Computed values

crystal; space group; system; functional; remark; binding energy of interstitial phosphorus to the vacancy excluding ZPE (positive for attraction) [eV]; Eb(P–vacancy) for interstitial P (positive = bound, incl. r²SCAN ZPE) [eV]
W; Im-3m, No. 229; P–vacancy complex, P at a site neighboring 14 W; RPBE on rescaled r²SCAN geometries; not checked against measurements; 7.35; 7.42